At the r2SCAN+rVV10 level, MgZnTe2 in P-4m2 shows a density of 4.66 g/cm³, an energy above competing phases of 21 meV/atom and a cohesive energy of 2.89 eV/atom.

According to r²SCAN, Y₂Si₇O₂ in R-3m, no. 166 has a volume of 18.5 Å³/atom.

According to r²SCAN, half-Heusler LuPdSb in F-43m, no. 216 has a density of 9.83 g/cm³, an energy above competing phases of -168 meV/atom and a cohesive energy of 4.83 eV/atom.

According to r²SCAN, La3CI6 in P-1 has a volume of 41.2 Å³/atom.

At the r2SCAN+rVV10 level, Be₂PoTe in P3m1, no. 156 shows a magnetic moment of 0.00 μB/atom.

At the PBE0 level, Lu₄HfO₈ in Cmc2₁, no. 36 shows a static dielectric constant of 10.1.

According to r2SCAN+rVV10, Ag₂MgGeTe₄ in Pc, no. 7 has a lattice thermal conductivity along a at 300 K by the Boltzmann equation in r2SCAN of 0.69 W/(m K), a lattice thermal conductivity along b at 300 K by the Boltzmann equation in r2SCAN of 0.57 W/(m K), a lattice thermal conductivity along c at 300 K by the Boltzmann equation in r2SCAN of 0.68 W/(m K), a free path beyond which half of the heat is carried at 300 K by the Boltzmann equation in r2SCAN of 36.2 nm, a mean lattice thermal conductivity with one isotope of each element at 300 K by the Boltzmann equation in r2SCAN of 0.65 W/(m K) and a share of the heat-carrying phonons' scattering that is by four-phonon collisions at 300 K by the Boltzmann equation in r2SCAN of 25.5 %.

At the r²SCAN level, NiZn₂ in Immm, no. 71 shows a formation energy of -0.17 eV/atom.

According to r²SCAN, Dy₂Ti₂O₇ in P2₁, no. 4 has a volume of 11.7 Å³/atom.

According to r²SCAN, BaSr₂Ca₂Ge₂N₆ in C2/m, no. 12 has a bulk modulus of 87 GPa.

At the r2SCAN+rVV10 level, an ordered NaSn₀.₅Ge₀.₅Br₃(01-12) slab in R3, no. 146 shows a surface energy of 0.16 J/m2.

At the r²SCAN level, Zr2Nb4In in Cmmm shows a spread of the superconducting gap over the Fermi surface in r2SCAN of 21 %, a coherence length without defects of 5 nm, a London penetration depth without defects in r2SCAN of 109 nm, a product of λ and the phonons' mean square energy in r2SCAN of 324 meV² and a logarithmic mean energy of the phonons that couple in r2SCAN of 10.9 meV.

According to PBEsol, TaAlB₄ in P6/mmm, no. 191 has a formation energy of -0.40 eV/atom.

According to PBEsol, Sr₄Pt₆O₁₉ in I23, no. 197 (wavelength: 633, thickness: 10) has a mean absorption of a small sphere in water from 400 to 700 nm of 5.4 μm² per μm³, a mean absorption of a small sphere in water from 700 to 1350 nm of 8.4 μm² per μm³ and a mean ε2 of the transitions between bands from 800 to 2500 nm of 4.8.

According to r²SCAN, a Hf₂IrAl₃(120) slab in Ama2, no. 40 has a surface energy of 2.12 J/m2.

At the strained cells' stresses (r2SCAN+U) level, Tl2Ni2O7 in C2 shows a longitudinal modulus, as AMSET was given it of 98 GPa.